Compound  System  Functional  Remark  Result
an isolated pair of neutral Na and Cs atoms  lowest electronic state found, classical scattering by the repulsive part of the potential, by centre-of-mass energy  scalar-relativistic MP2  not checked against measurements  cross section for momentum transfer at an energy of 100 eV 3.97 Å²; cross section for momentum transfer at an energy of 300 eV 2.27 Å²; cross section for momentum transfer at an energy of 1000 eV 1.14 Å²
aqueous [Cu(SO3)(H2O)3]  square pyramidal, doublet, ligand bound by 2 O; ligand, in any protonation state: sulfite  ωB97M-V/SMD//B3LYP-D4 with no outer waters  -  lowest Wiberg bond order from Cu to the ligand's O 0.29; highest Wiberg bond order from Cu to the ligand's O 0.30; minimum Cu–water Wiberg bond order 0.06; Cu–H₂O Wiberg bond order (highest value) 0.14
amorphous Al₂O₃ with 7.2×10¹⁴ OH/cm²  reaction [C5H7O2]* + MoCl5 → Cl* + [C5H7O2]MoCl4* at a full inhibitor layer of acetylacetone (enol) (bound by Hacac + OH* → C5H7O2* + H2O; 3.6 per nm²), less one molecule per cell,, in-plane cell area 1.11 nm², pressure of the gas 10 Pa  transition-state theory on HSE06-D3(BJ)//r²SCAN+rVV10  not checked against measurements; an unconfirmed saddle; its electronic state is in doubt; one patch of a glass that a learned potential made; the slab has a lower form; with estimated vibrations  lg(k/s⁻¹) for the reaction starting from the adsorbed state, 400 °C -4.1
pristine TiN(100)  Si atom (in ClH2Si; bonded to 2 H and Cl, and to Ti of the surface) of reacted SiH2Cl2 (split into ClH2Si (on Ti) and Cl (on Ti)), θ = 0.86 nm⁻²  r²SCAN on r²SCAN+rVV10 geometries  other products may be lower  ground-state Bader charge of Si 1.51 e; final-state Bader charge of Si, including the core-hole charge 0.95 e; increase in the adsorbate's Bader electron population with the core hole (an overestimate of the charge transfer) 0.71
pristine (001) facet of C54-type TiSi₂  N atom (bonded to 2 H and C, and to Ti of the surface) of intact adsorbed aniline, θ = 0.64 nm⁻²  r²SCAN ΔSCF on r²SCAN+rVV10 geometries  its lab check passed, but had no case like this; the thin slab distorts; the surface is metastable, as it has a lower form; a bond of the surface opens  nitrogen 1s electron binding energy below the Fermi level after calibration against a single experimental peak 400.97 eV
the gas-phase ion-pair formation e⁻ + MoCl5(NHMe2) → MoCl4(NHMe2)⁺ + Cl⁻ + e⁻  -  B2GP-PLYP-D3(BJ)//ωB97X-D3(BJ)  not checked against measurements  minimum energy thermochemically required for the reaction at 0 K 6.42 eV
hydroxyl-terminated monoclinic HfO₂(1̄11) with 2.3 terminal and 2.3 bridged OH per nm²  band of the O-H stretch of weakly hydrogen-bonded OH bonded to two Hf (one mode per cell) at the reacting site after the step O-H* + HfI4 → O-HfI3* + HI, 1.3 nm² per periodic cell  DFT-PBEsol  the product may have lower forms  d_avg of the bonds involved in the stretching mode 0.988 Å
gaseous WO2(OMe)  name: methoxodioxotungsten  ωB97M-V//ωB97X-D3(BJ)  not checked against measurements  ionization energy without geometry relaxation 9.42 eV; adiabatic ionization potential 8.85 eV; electron affinity at the fixed neutral geometry 1.91 eV; adiabatic electron affinity EA_ad 2.10 eV; first VDE of the corresponding monoanion 2.27 eV
gas-phase reaction RhO2 → Rh + O2  -  ωB97M(2)//PBE0-D3(BJ)  the same calculation in ωB97M-V missed its lab check on main-group barriers; the saddle lies below the separated products; far from the other functionals  one-step enthalpy of activation, 298 K 369.9 kJ mol⁻¹
orthorhombic (Pca2_1) HfO₂(001) ferroelectric capacitor with Ta-terminated TaN(111) electrodes at zero bias  8 cation planes thick, rock-salt TaN strained to fit the film, abrupt single-domain model, polarization counted from cubic fluorite, at the interface that the polarization points toward  r²SCAN+rVV10  not checked against measurements; an electrode reconstructed  interplanar distance from the film's interfacial cation layer to the nearest electrode plane 2.55 Å; rumpling of the electrode's first atomic plane 0.34 Å; area-normalized Bader charge of the adjacent half-electrode 1.31 e/nm²; average Bader charge of the film's outermost O atoms -1.33 e; maximum height of the film's O atoms above its outermost cation plane 1.22 Å
Ir thermal ALD (CpIr(C2H4)2/purge/O₃/purge) on Ir(211)  doses: 10 Pa for 2 s then 100 Pa for 10 s, with 5 s purges  a mean-field microkinetic model on r²SCAN+rVV10//rev-vdW-DF2 (worse than guessing on published processes)  this model missed its lab check; every site acts as a step edge in the model; the precursor already loosens a ligand as it lands; the model has no sink for the precursor's carbon, so any that stays limits growth; saturation is unsure, as dense layers rebuild the surface; no growth of Ir, with solid IrO2 favoured; that may be false, as this functional puts deposition too far uphill; the cycles swing, perhaps falsely, and their mean is taken  net per-cycle Ir growth at 200 °C 0.00 atoms/nm²
gas-phase dissociative ionization e⁻ + SnMe3(NH2) → SnMe2(NH2)⁺ + CH3 + 2 e⁻  -  CCSD(T)//ωB97X-D3(BJ)  not checked against measurements  minimum energy thermochemically required for the reaction at 0 K 9.11 eV
pseudomorphic Zr on bare TiN(100)  -  rev-vdW-DF2  the same calculation in r2SCAN+rVV10 missed its lab check on wetting  per-atom energy of deposited monolayer 1 relative to the unstrained bulk metal (negative if the film wets the substrate) -0.05 eV; ΔE per atom for adding monolayer 2 from unstrained bulk metal 0.07 eV; ΔE per atom for adding monolayer 3 from unstrained bulk metal 0.01 eV; difference in surface energy between the 1 ML-covered and clean substrate, film atoms referenced to the bulk metal -0.09 J/m2; first-layer binding energy per atom with respect to isolated gas-phase atoms (positive if bound) 6.40 eV
Si  boron–chromium complex (B_Si–Crᵢ), charge +1, spin 2, about Cs symmetry, nucleus: Si with 4 Si at 2.35 to 2.45 Å and 1 Cr at 2.50 Å, 2.5 Å from the atom with the most spin  hybrid DFT (HSE06)  the isotropic part lacks core polarization  smallest-magnitude principal value of the ²⁹Si hyperfine tensor 5.26 MHz; ²⁹Si A-tensor principal component of second-largest magnitude 6.94 MHz; ²⁹Si A-tensor eigenvalue of greatest magnitude 8.81 MHz
reaction Ru(cymene)(chd)* → Ru(cyclo[C(C(CH3)2)CHCHC(CH3)CHCH])(chd)* + H* on Ru(0001)  chd: 1,3-cyclohexadiene, cymene: p-cymene  harmonic transition-state theory on rev-vdW-DF2  this method missed its lab check on barriers  log₁₀ of the forward rate constant k_f (s⁻¹) at 200 °C 11.4; log₁₀ of the forward rate constant k_f (s⁻¹) at 300 °C 11.7; log₁₀ of the forward rate constant k_f (s⁻¹) at 400 °C 11.9; reactive sticking coefficient at 300 °C (log10) 0.0
W(110) with 3.5 Cl/nm² on the terrace  etch step *WOCl + *Cl → WOCl2(g) (the W is an adatom, and takes Cl from the terrace), 1.13 nm² slab cell  transition-state theory on RPBE//r²SCAN+rVV10  not checked against measurements; the products lie above the transition state  log10(k/s⁻¹) for barrier crossing at 25 °C -1.2; log10(k/s⁻¹) for barrier crossing at 250 °C 5.1; log10(k/s⁻¹) for barrier crossing at 600 °C 8.4